Simulation summary

Task: estimate the r2SCAN+U shifted to the HSE06 gap result for V3O5F3 [Cc, No. 9].
Answer: calculated energy difference ΔE (absorption onset minus band gap) 0.22 eV, threshold energy for direct absorption of 10 per micrometer 2.67 eV, 589 nm absorption coefficient due to k-conserving transitions 0.00 per μm and η_max of an ideal 0.5 μm thick solar cell (direct transitions only) 13.7 %

Q: What does r2SCAN give for Sc8AlC4 [I4/m]?
A: The mass density is 3.23 g/cm3.

Task: estimate the r2SCAN result for LiThPdGe2 [I-4m2, No. 119].
Answer: absorption cross section per unit volume of a small sphere in water from 400 to 700 nm 13 μm²/μm³ and absorption cross section per unit volume of a small sphere in water from 700 to 1350 nm 5.7 μm²/μm³

Q: What does r2SCAN+rVV10 give for C17H23Cl2N3O2Zn [P1, No. 1]?
A: The electron density-of-states effective mass is 6.3 m_e, the effective density of states in the conduction band at 300 K is 4e+20 cm^-3, the energy difference between the first and second conduction bands is 0.37 eV, the effective mass (holes) is 5.8 m_e, the density-of-states mass md* for holes is 6.5 m_e and the NV (300 K) is 4.1e+20 cm^-3.